1. Sr4OBr6 [P63mc]: r2SCAN+rVV10 average partial charge on strontium by Bader partitioning 1.59 e, average partial charge on oxygen by Bader partitioning -1.50 e, average partial charge on bromine by Bader partitioning -0.81 e
2. CaPtGa3 [Cmcm]: r²SCAN average partial charge on calcium by Bader partitioning 1.43 e, average partial charge on platinum by Bader partitioning -1.40 e, average partial charge on gallium by Bader partitioning -0.01 e
3. Y3RhIr2Zn2In [Amm2]: r²SCAN average partial charge on yttrium by Bader partitioning 1.70 e, average partial charge on rhodium by Bader partitioning -1.29 e, average partial charge on iridium by Bader partitioning -1.92 e, average partial charge on zinc by Bader partitioning -0.04 e, average partial charge on indium by Bader partitioning 0.12 e
4. CuSi [Immm]: r²SCAN average partial charge on copper by Bader partitioning -0.08 e, average partial charge on silicon by Bader partitioning 0.08 e
5. C13H16O4S2 [P21]: r2SCAN+rVV10 average partial charge on carbon by Bader partitioning -0.07 e, average partial charge on hydrogen by Bader partitioning 0.08 e, average partial charge on oxygen by Bader partitioning -1.38 e, average partial charge on sulfur by Bader partitioning 2.62 e
6. BaGa2I6 [R3]: r2SCAN+rVV10 average partial charge on barium by Bader partitioning 1.52 e, average partial charge on gallium by Bader partitioning 0.73 e, average partial charge on iodine by Bader partitioning -0.50 e
7. BiSnSe [Cm]: r2SCAN+rVV10 average partial charge on bismuth by Bader partitioning 0.11 e, average partial charge on tin by Bader partitioning 0.73 e, average partial charge on selenium by Bader partitioning -0.84 e
8. CeNb6Cl18 [R-3]: r2SCAN+U average partial charge on cerium by Bader partitioning 2.11 e, average partial charge on niobium by Bader partitioning 1.46 e, average partial charge on chlorine by Bader partitioning -0.60 e
9. Ni5Pt6Zn [Immm]: r²SCAN average partial charge on nickel by Bader partitioning 0.43 e, average partial charge on platinum by Bader partitioning -0.47 e, average partial charge on zinc by Bader partitioning 0.68 e
10. RaNiOsO6 [P312]: r2SCAN+U average partial charge on radium by Bader partitioning 1.76 e, average partial charge on nickel by Bader partitioning 1.40 e, average partial charge on osmium by Bader partitioning 2.92 e, average partial charge on oxygen by Bader partitioning -1.01 e
11. Mn6RuRh [P4/mmm]: r²SCAN average partial charge on manganese by Bader partitioning 0.37 e, average partial charge on ruthenium by Bader partitioning -1.07 e, average partial charge on rhodium by Bader partitioning -1.18 e
12. Sr8Rh2Pd [P-1]: r²SCAN average partial charge on strontium by Bader partitioning 0.88 e, average partial charge on rhodium by Bader partitioning -2.36 e, average partial charge on palladium by Bader partitioning -2.35 e
13. Ba2Ni(BO3)2 [R-3m]: r2SCAN+U average partial charge on barium by Bader partitioning 1.60 e, average partial charge on nickel by Bader partitioning 1.41 e, average partial charge on boron by Bader partitioning 2.38 e, average partial charge on oxygen by Bader partitioning -1.56 e
14. La2PtAuGe4 [Amm2]: r²SCAN average partial charge on lanthanum by Bader partitioning 1.59 e, average partial charge on platinum by Bader partitioning -1.25 e, average partial charge on gold by Bader partitioning -1.05 e, average partial charge on germanium by Bader partitioning -0.22 e
15. Sc4AuC2P [P-6m2]: r²SCAN average partial charge on scandium by Bader partitioning 1.72 e, average partial charge on gold by Bader partitioning -0.97 e, average partial charge on carbon by Bader partitioning -2.16 e, average partial charge on phosphorus by Bader partitioning -1.57 e
16. BiSbO3 [C2/c]: r²SCAN average partial charge on bismuth by Bader partitioning 1.98 e, average partial charge on antimony by Bader partitioning 1.86 e, average partial charge on oxygen by Bader partitioning -1.28 e
17. Rb2LaScS4 [P2/m]: r2SCAN+rVV10 average partial charge on rubidium by Bader partitioning 0.79 e, average partial charge on lanthanum by Bader partitioning 1.90 e, average partial charge on scandium by Bader partitioning 1.91 e, average partial charge on sulfur by Bader partitioning -1.35 e
18. Ba3Sr2CaTe6 [C2/m]: r2SCAN+rVV10 average partial charge on barium by Bader partitioning 1.40 e, average partial charge on strontium by Bader partitioning 1.49 e, average partial charge on calcium by Bader partitioning 1.51 e, average partial charge on tellurium by Bader partitioning -1.45 e
19. Ta3RhIr2 [P4/mmm]: r²SCAN average partial charge on tantalum by Bader partitioning 1.23 e, average partial charge on rhodium by Bader partitioning -1.09 e, average partial charge on iridium by Bader partitioning -1.30 e
20. Sr3MgIr2O9 [P-3m1]: r²SCAN average partial charge on strontium by Bader partitioning 1.64 e, average partial charge on magnesium by Bader partitioning 1.77 e, average partial charge on iridium by Bader partitioning 2.05 e, average partial charge on oxygen by Bader partitioning -1.20 e
21. SrCa2Rh [Pnma]: r²SCAN average partial charge on strontium by Bader partitioning 1.04 e, average partial charge on calcium by Bader partitioning 1.03 e, average partial charge on rhodium by Bader partitioning -3.09 e
22. Zr4Ni2In5 [P2/m]: r²SCAN average partial charge on zirconium by Bader partitioning 1.34 e, average partial charge on nickel by Bader partitioning -1.30 e, average partial charge on indium by Bader partitioning -0.55 e
23. C6H4ClN3 [Fdd2]: r2SCAN+rVV10 average partial charge on carbon by Bader partitioning 0.13 e, average partial charge on hydrogen by Bader partitioning 0.09 e, average partial charge on nitrogen by Bader partitioning -0.44 e, average partial charge on chlorine by Bader partitioning 0.20 e
24. Ni5Ga4Al [P4/mmm]: r²SCAN average partial charge on nickel by Bader partitioning -0.64 e, average partial charge on gallium by Bader partitioning 0.33 e, average partial charge on aluminum by Bader partitioning 1.90 e